tetragonal Fe-Co-Pt compound Fe2Co3Pt (P4mm) | EAM (force field) (remark: doubtful: it relaxed to a cell whose proportions differ from the given one's by over 8%; without LO-TO splitting) | highest optical phonon frequency at Γ: 294 cm-1
rhombohedral zinc gallium oxide (Zn2Ga2O5) (R3m), +3% biaxial strain in the (10-10) plane | HSE06 hybrid DFT (remark: without LO-TO splitting) | highest optical phonon frequency at Γ: 690 cm-1